formula & case & theory & remark & effective coordination number of Nb & mean bond length of Nb [Å] & effective coordination number of Hf & mean bond length of Hf [Å] & effective coordination number of Sr & mean bond length of Sr [Å] \\
\hline
HfO$_2$ in the tetragonal P42/nmc phase with 3.12% strontium and 6.25% niobium substitution on the cation sublattice & stress-free, one quasi-random Hf29Nb2SrO64 cell & r2SCAN+rVV10 & the tetragonal cell is distorted, and is tetragonal only on average & 5.4 & 1.969 & 6.8 & 2.139 & 7.9 & 2.429 \\